| Compound | Space group | System | Functional | Remark | Result |
|---|---|---|---|---|---|
| Ti7VSi8 | Pmmm | manganese-for-titanium substitution (site 5 of 5), 1 out of 14 | PET-OMat-S (machine-learned potential) | - | substitution energy 0.8 eV |
| Nb2TiSiC4 | P3m1 | - | HSE06 | - | N(E) within ~0.4 eV of EF 0.311 states/eV per atom |
| Sr3Sn2O7 | Cmcm | gold-for-tin substitution, 1 out of 4 | r2SCAN-L | doubtful | net μ_spin per cell 0.375 μ_B; maximum local spin moment 0.156 μ_B |
| PtAu4Ag | Cmc21 | - | PBEsol | without LO-TO splitting | maximum zone-center phonon frequency (no LO-TO splitting) 169 cm^-1 |
| Cd2Zn5S6Se | R3m | neutral selenium on the zinc site (site 1 of 5), 42-site supercell, all Δμ = 0 relative to the elemental phases | PBEsol | - | defect formation enthalpy ΔHf 3.3 eV |
| ordered GaTe0.5Se0.5 | Pnma | two-dimensional (2D) nanosheet, 1 ML | TASK | - | hole effective mass mh* harmonically averaged over directions 2.465 m₀ |
| Rh6CrReAs8 | Cm | - | PBEsol+DMFT | - | maximum PM-phase persistent d-shell moment 1.596 μ_B; largest instantaneous d-shell moment m_inst 2.456 μ_B; mass enhancement factor 2.355 |
| Sr2CoNbO6 | Fm-3m | neutral Sr vacancy, 40-atom cell | mBEEF | - | maximum local spin moment 3.128 μ_B |
| Pt2Si | P-62m | - | HSE06 | - | N(E) within ~0.4 eV of EF 0.160 states/eV per atom |
| Ti4CuGa5 | P4/m | (110) surface, 8.8 Å film | r2SCAN | - | surface energy per unit area 2.1 J m⁻² |
| ordered In1.5Al0.5O3 | P-6m2 | (11-20) face, 6.8 Å slab | r2SCAN | - | electron affinity (EA) 4.6 eV |
| Pb3O4 | Pbam | palladium-for-lead substitution (site 1 of 2), 1 out of 12 | r2SCAN | - | lattice parameter b 9.841 angstrom; c lattice constant 3.391 angstrom; doped-site bond distance d_avg, averaged over the 6 nearest neighbours 2.042 angstrom; atomic volume change ΔΩ/Ω0 -3.482 % |
| ordered Hf2.5Zr0.5Co2 | P4/mmm | - | r2SCAN | - | heat of formation -0.3 eV per atom |
| Pd2AgCu3 | P4/mmm | (101) face, 5.7 Å slab | HSE06 | - | calculated band-gap energy 0.0 eV |
| La3Pd2Sn4 | C2/m | (010) face, 9.4 Å slab | r2SCAN | - | calculated band-gap energy 0.0 eV |
| Ba4Hg2As3P | Cm | - | r2SCAN | - | heat of formation -1.1 eV per atom |